crystal, space group, functional, remark, density of states N(E) averaged over approximately E_F ± 0.4 eV [states/eV per atom]
Cs2WOBr2Cl3, Fmm2, SCAN+rVV10, "doubtful: the average over energy may be far from the value at the Fermi level itself, and can even change the other way", 0.287